With r2SCAN, we obtain for LaIrPdSb2 (P4/nmm, tetragonal) (constrained to the LaCoPdSb2 lattice) a density of states N(E) averaged over approximately EF ± 0.2 eV of 0.366 states/eV per atom.
With G0W0+BSE, we obtain for Li2HfF6 (lithium hexafluorohafnate) (P-31m, trigonal) (at 3 GPa) an Eb (lowest direct exciton) of 3.187 eV, a lowest bright exciton energy of 10.02 eV and an index of refraction n at a wavelength of 589 nm accounting for electron-hole attraction of 1.493.
With PBEsol, we obtain for Cu2BiScSe4 (Amm2, orthorhombic) an average volume per atom of 24.3 Å3/atom.
With PBEsol, we obtain for Ba2SrAlO (P4/mmm, tetragonal) (constrained to the Ba2SrInO lattice) a C33 of 60.72 GPa, a C44 of 25.70 GPa, a Poisson's ratio from the Hill-averaged bulk and shear moduli of 0.248, a speed of sound (longitudinal, polycrystalline) of 3.782 km/s, a polycrystalline shear wave velocity of 2.190 km/s and a Debye temperature from elastic constants of 232.2 K.
Calculations on Ca3Ga2O6 (R-3c, rhombohedral) with SevenNet-0+D3(BJ) (machine-learned potential) yield an average volume per atom of 13.7 Å3/atom.
With LDA, we obtain for bcc wolfram a density of states N(E) averaged over approximately EF ± 0.4 eV of 0.501 states/eV per atom and a highest zone-center phonon frequency of the computed cell of 174.5 1/cm.
Calculations on Nb2CoIrPd8 (P-4m2, tetragonal) with PBEsol (remark: doubtful) yield a formation energy of 0.09 eV atom⁻¹.
Calculations on Ga4AlAsN6 (R3, rhombohedral) with PBEsol (remark: without LO-TO splitting) yield a highest phonon wavenumber at q = 0 (without LO–TO splitting) of 741 1/cm.
With r2SCAN, we obtain for Sr2AuCd3 (Imm2, orthorhombic) a formation energy of -0.47 eV atom⁻¹.
With r2SCAN, we obtain for CrPd2Ag (P4/mmm) (at 8 GPa) a density of states N(E) averaged over approximately EF ± 0.2 eV of 0.618 states/eV per atom, a mean Fermi speed of 4.281 10⁵ m/s, a spin polarization around the Fermi energy of 61.37 %, a maximum site-projected spin moment of 3.593 μ_B and an orbital part of the moment on the most strongly magnetic element of 0.013 μ_B.
With r2SCAN, we obtain for Sr5Cu (P4/mmm, tetragonal) a formation energy of 0.05 eV atom⁻¹.
Calculations on Sn2Te3 (P1, triclinic) ((001) plane strained biaxially by +0.5%) with r2SCAN yield a strain energy of 0.146 meV atom⁻¹ and an average of the two in-plane principal stresses (tension taken as positive) of 0.147 GPa.
With PBEsol, we obtain for stannite copper cadmium tin selenide (I-42m, tetragonal) a formation energy of -0.34 eV atom⁻¹.
Calculations on PdNi6Sn4 (P3m1) with PBEsol yield a formation energy of -0.22 eV atom⁻¹.
With HSE06, we obtain for MgPb3Se4 (P-43m, cubic) an average volume per atom of 36.3 Å3/atom.
With RPA@r2SCAN, we obtain for ZnCN2 (R-3m) a formation energy of -0.01 eV atom⁻¹.